Crystal, Space group, Theory, Magnetic moment per atom [μ_B/atom]
orthorhombic F1 Nb1 O2, "Pma2, No. 28", r2SCAN+rVV10, 0.0
rhombohedral Au1 Sb8 Sn1, "R-3m, No. 166", r2SCAN, 0.0
NaAlSiS4, I-4, r2SCAN, 0.0
cubic Cs1 F2 Na1, "Fm-3m, No. 225", r2SCAN+rVV10, 0.0
tetragonal Be2 Ir1, "P4/nmm, No. 129", PBEsol, 0.0
orthorhombic Ge3 Hf3 Ni2, "Cmcm, No. 63", r2SCAN+rVV10, 0.0
tetragonal Bi1 In1 Li2 Se4, "I-4m2, No. 119", r2SCAN+rVV10, 0.0
cubic Li1 Rh2 Sn1, "F-43m, No. 216", r2SCAN, 0.0
monoclinic O17 P8, "Pm, No. 6", r2SCAN, 0.0
orthorhombic Ba1 Cu2 Se4 Sn1, "Ama2, No. 40", r2SCAN+rVV10, 0.0
tetradymite-type Sb2Te2Se, -, rev-vdW-DF2, 0.0
rhombohedral Ca2 I1 Os1 Si1, "R3m, No. 160", r2SCAN, 0.0